Formula & Space group & Method & Result \\
\hline
NbVGeC & P-3m1 & phonons alone in r²SCAN, at 300 K & electron mean free path λ at room temperature (r2SCAN, with any SOC correction) 5.0 nm; resistivity due to electron-phonon scattering at room temperature 30.61 μΩ cm \\
ordered Zr$_{0.5}$Ti$_{0.5}$Te$_2$ & P2/m, #10 & rev-vdW-DF2 & net spin moment 0.00 μB/atom \\
Zr$_2$AlN MAX phase & - & r²SCAN & intrinsic London penetration depth from r²SCAN, with any correction for spin-orbit coupling 57 nm; intrinsic coherence length ξ$_0$ (r²SCAN, SOC-corrected where applicable) 1817 nm; λ⟨ω²⟩ (r2SCAN, with any SOC correction) 367 meV²; logarithmic average phonon frequency ω$_{log}$ in r2SCAN, including any spin-orbit correction 24.4 meV \\
lithium copper oxide (Li$_3$CuO$_3$) & P4$_2$/mnm, #136 & HSE06, without spin-orbit coupling & calculated photodiode band gap 2.89 eV \\